crystal  case  method  remark  ¹⁷O quadrupole coupling constant (C_Q) [MHz]
non-crystalline In-Zn oxide of metal composition In:Zn = 5:1  O atom (bonded to 3 In and 1 Zn; 3.27 Å from the defect) at an O vacancy (charge +2; the missing O was bonded to 4 In; nearest metals In at 2.3 Å, In at 2.7 Å, In at 2.7 Å, In at 2.8 Å and In at 3.4 Å)  HSE06 on r2SCAN geometries  such values missed their lab check; a learned potential made the glass  -2.98
amorphous In-Zn oxide (In:Zn = 1:5)  O atom (bonded to 4 Zn at 1.88 to 2.13 Å), defect-free, quenched sample 4  r2SCAN with semicore states  such values missed their lab check; a learned potential made the glass  3.59